{"formula": "As4 Cd3 Ge1 K2", "sg": "Ibam, No. 72", "xc": "r2SCAN", "calculated density [g/cc]": 4.78, "energy relative to competing phases [meV per atom]": 42, "cohesion energy [eV/atom]": 2.39}
{"formula": "Cl1 Dy1 S1", "sg": "P21/c, No. 14", "xc": "r²SCAN+rVV10", "calculated density [g/cc]": 5.29, "energy relative to competing phases [meV per atom]": -2}
{"formula": "LaSc2S4", "sg": "Pnma", "xc": "r2SCAN", "calculated density [g/cc]": 3.99, "energy relative to competing phases [meV per atom]": 8, "cohesion energy [eV/atom]": 5.72, "electronic density of states at the Fermi level N(EF) [per eV per atom]": 0.42}
{"formula": "Bi1 Ga1 Sn2", "sg": "I-42d, No. 122", "xc": "r²SCAN+rVV10", "calculated density [g/cc]": 6.42, "energy relative to competing phases [meV per atom]": 50, "cohesion energy [eV/atom]": 3.05, "electronic density of states at the Fermi level N(EF) [per eV per atom]": 0.09}
{"formula": "Er3Cu2Ga3", "sg": "Cmcm", "xc": "r2SCAN", "calculated density [g/cc]": 9.01, "energy relative to competing phases [meV per atom]": 20, "electronic density of states at the Fermi level N(EF) [per eV per atom]": 0.48}
{"formula": "Ge4Te3Se", "sg": "P2/c", "xc": "r²SCAN+rVV10", "calculated density [g/cc]": 6.04, "energy relative to competing phases [meV per atom]": 60, "cohesion energy [eV/atom]": 3.36}
{"formula": "Mo2 Se3 Te1", "sg": "P3m1, No. 156", "xc": "rev-vdW-DF2", "calculated density [g/cc]": 7.12, "energy relative to competing phases [meV per atom]": 19}
{"formula": "As1 La1 O4", "sg": "I41/amd, No. 141", "xc": "r2SCAN", "calculated density [g/cc]": 5.13, "energy relative to competing phases [meV per atom]": 15, "cohesion energy [eV/atom]": 5.62}